Computed values

According to SevenNet-l3i5 (machine-learned potential), NaLiAuF$_{6}$ in P-31c, trigonal has a ΔH$_{f}$ of -1.9 eV/atom.
According to DFT (r2SCAN), hexagonal CsNiF3 in P63/mmc (spins ferromagnetic) has a ΔH$_{f}$ of -2.6 eV/atom.
According to DFT (PBEsol), BeCaTe$_{2}$ in I-42d, tetragonal (remark: doubtful: it relaxed to a cell whose proportions differ from the given one's by over 8%) has a ΔH$_{f}$ of -0.8 eV/atom.
At the DFT (r2SCAN) level, KAgGaBO$_{4}$ in I-4, tetragonal shows a ΔH$_{f}$ of -1.8 eV/atom.
At the RPA@r2SCAN level, AlB$_{3}$N$_{4}$ in Amm2, orthorhombic shows a ΔH$_{f}$ of -1.0 eV/atom.
According to DFT (PBEsol), Cd3SnS2Se2 in Pmm2 has a ΔH$_{f}$ of -0.5 eV/atom.
At the PET-OMat-S (machine-learned potential) level, Ga$_{2}$Al$_{4}$Sb$_{3}$As$_{3}$ in P3m1, trigonal shows a ΔH$_{f}$ of -0.3 eV/atom.
According to PET-MAD-S 1.6 (machine-learned potential), Hf3VC3N in R3m has a ΔH$_{f}$ of -1.2 eV/atom.
According to SOGGA, Hg4Cd3Se2Te5 in R3m has a ΔH$_{f}$ of -0.2 eV/atom.
At the hybrid DFT (HSE06) level, Ru$_{2}$CuAl$_{6}$ in C2/c, monoclinic (remark: doubtful: it includes the strain energy of another functional's geometry) shows a ΔH$_{f}$ of -0.3 eV/atom.
At the WC level, Ca2Rh3Zn in R-3m (remark: doubtful: it includes the strain energy of another functional's geometry) shows a ΔH$_{f}$ of -0.5 eV/atom.
At the MACE-MPA-0 (machine-learned potential) level, Zn$_{2}$LiGaSe$_{4}$ in Amm2, orthorhombic shows a ΔH$_{f}$ of -0.8 eV/atom.